DFT results

1. ligand redistribution ReF6(g) + SiH2Cl2(g) → ReClF5(g) + SiH2ClF(g): ωB97X-D3(BJ) activation entropy at 298 K and 1 bar relative to the separated reactants on the doublet surface -175.4 J/(mol K), ZPE contribution to ΔH‡ relative to the separated reactants on the doublet surface 8.4 kJ/mol
2. gas-phase abstraction Ru(MeCp)2 + O → Ru(cyclo[C(CH2)CHCHCHCH])(MeCp) + OH: ωB97X-D3(BJ) entropy change from separated reactants to the triplet-path TS at 298 K and 1 bar -112.0 J/(mol K), zero-point energy contribution to the activation enthalpy relative to the separated reactants on the triplet pathway -14.7 kJ/mol
3. gas-phase reaction GaH2Me → GaH + CH4: PBE0-D3(BJ) (remark: not checked against measurements) single-step entropy of the transition state relative to the reactants at 298 K and 1 bar 3 J/(mol K)
4. gas-phase protolysis Cu(acac)2 + HN(CH3)2 → Cu(N(CH3)2)(acac) + Hacac, Hacac: acetylacetone (enol), acac: acetylacetonate: ωB97X-D3(BJ) activation entropy at 298 K and 1 bar relative to the separated reactants on the doublet surface -143.6 J/(mol K), ZPE contribution to ΔH‡ relative to the separated reactants on the doublet surface -3.3 kJ/mol
5. ligand redistribution SnH(CH3)3(g) + SiH4(g) → SnH2(CH3)2(g) + SiH3CH3(g): ωB97X-D3(BJ) Δ‡S at 298 K and 1 bar (singlet PES, referenced to separated reactants) -144.8 J/(mol K), zero-point energy correction to the activation enthalpy from separated reactants (singlet pathway) 5.9 kJ/mol
6. gas-phase abstraction Ni(EtCp)2 + CH3 → Ni(cyclo[C(CHCH3)CHCHCHCH])(EtCp) + CH4: ωB97X-D3(BJ) (remark: spin-contaminated) activation entropy at 298 K and 1 bar relative to the separated reactants on the doublet surface -140.0 J/(mol K), ZPE contribution to ΔH‡ relative to the separated reactants on the doublet surface -3.8 kJ/mol
7. gas-phase reaction Mo(cyclo[CH2CHCHCHCHCHCH])(CO)2 + Si(OH)(CH3)(OSiH3)2 → MoH(cyclo[CH2CHCHCHCHCHCH])(OSi(CH3)(OSiH3)2)(CO)2, second reactant: a molecular model of a silanol beside a methyl; surface modeled: a low-k organosilicate: ωB97X-D3(BJ) Δ‡S at 298 K and 1 bar (singlet PES, referenced to separated reactants) -212.3 J/(mol K), zero-point energy correction to the activation enthalpy from separated reactants (singlet pathway) -6.4 kJ/mol
8. gas-phase abstraction Ti(N(CH3)2)2Cl2 + H → Ti(CH3NCH2)(N(CH3)2)Cl2 + H2: ωB97X-D3(BJ) activation entropy at 298 K and 1 bar relative to the separated reactants on the doublet surface -97.2 J/(mol K), ZPE contribution to ΔH‡ relative to the separated reactants on the doublet surface -6.3 kJ/mol